## RbGd2CuSe4 (Cmcm), at 300 K
r2SCAN+rVV10 results
lattice contribution to the thermal conductivity along a within one grain of size 100 nm: 2.5 W/mK
lattice thermal conductivity along the b axis within a single 100 nm grain: 1.1 W/mK
intragrain lattice thermal conductivity along c for a grain size of 100 nm: 1.2 W/mK